DFT results

a free-standing (010) film of 6 cation layers cut from polar orthorhombic (Pca21) Hf0.5Zr0.5O2, polar axis c, Hf and Zr in alternate planes, at -3% biaxial strain, bare by PBEsol in Quantum ESPRESSO on r2SCAN+rVV10 geometries (remark: not checked against measurements) → specific surface energy (mean of both faces, relative to the equally strained crystal) 1.9 J/m2
slab model of the tetragonal HfO₂ (101) surface (P42/nmc, free-standing, 3 cation layers), clean slab, indexed to a 3.6 × 3.6 × 5.2 Å bulk cell by r2SCAN on r2SCAN+rVV10 geometries (remark: not checked against measurements) → specific surface energy (mean of both faces) 1.3 J/m2, excess energy over the monoclinic bulk crystal (space group P21/c) 754.5 meV per cation, E_rel of the parent crystal (reference: bulk monoclinic P21/c) 147.5 meV per cation, absolute electrostatic potential energy difference between the vacuum regions on either side of the slab 0.00 eV